Calculated properties

formula & case & functional & remark & result \\
\hline
α-cristobalite SiO2(101) surface with 4.9 NH2/nm² & reaction N-H* + SiH2(NEt2)2 → N-SiH2(NEt2)* + HNEt2 (first ligand exchange), 1.63 nm² supercell & HSE06-D3(BJ)//r2SCAN+rVV10 & the surface is metastable, as it has a lower form & calculated gap of the thin slab with its surface states (before the step) 6.01 eV; highest occupied level of the slab (before the step, relative to vacuum) -6.71 eV; lowest unoccupied level of the slab (before the step, relative to vacuum) -0.71 eV; calculated gap of the thin slab with its surface states (after the step, with any gaseous product gone) 4.88 eV; highest occupied level of the slab (after the step, with any gaseous product gone, relative to vacuum) -5.62 eV; lowest unoccupied level of the slab (after the step, with any gaseous product gone, relative to vacuum) -0.74 eV \\
hydroxylated α-Al2O3(0001), with 5.1 terminal OH and 5.1 bridging OH per nm² & reaction O-H* + WF6 → O-WF5* + HF (first ligand exchange), 1.37 nm² cell & HSE06-D3(BJ)//r2SCAN+rVV10 & - & calculated gap of the thin slab with its surface states (before the step) 6.73 eV; highest occupied level of the slab (before the step, relative to vacuum) -8.36 eV; lowest unoccupied level of the slab (before the step, relative to vacuum) -1.63 eV; calculated gap of the thin slab with its surface states (at the transition state) 3.14 eV; calculated gap of the thin slab with its surface states (after the step, with any gaseous product gone) 3.83 eV; highest occupied level of the slab (after the step, with any gaseous product gone, relative to vacuum) -8.67 eV \\
H-terminated Si(100)-(2×1) with one H per dimer atom & reaction Si-H* + Zr(NEtMe)4 → Si-NEtMe* + ZrH(NEtMe)3 (ligand's swap with surface hydrogen), 1.18 nm² supercell & HSE06-D3(BJ)//r2SCAN+rVV10 & crowded by its periodic images; its k-points omit Γ, so the gap may be too wide; the saddle covers only part of the step & calculated gap of the thin slab with its surface states (at the transition state) 1.98 eV \\
β-Si3N4(0001) surface with 6.0 NH2/nm² and 6.0 NH/nm² & reaction N-H* + Si(NCO)4 → N-Si(NCO)3* + HNCO (first ligand exchange), 1.50 nm² supercell & HSE06-D3(BJ)//r2SCAN+rVV10 & - & calculated gap of the thin slab with its surface states (before the step) 4.14 eV; highest occupied level of the slab (before the step, relative to vacuum) -4.87 eV; lowest unoccupied level of the slab (before the step, relative to vacuum) -0.73 eV; calculated gap of the thin slab with its surface states (after the step, with any gaseous product gone) 4.50 eV; highest occupied level of the slab (after the step, with any gaseous product gone, relative to vacuum) -5.53 eV; lowest unoccupied level of the slab (after the step, with any gaseous product gone, relative to vacuum) -1.03 eV \\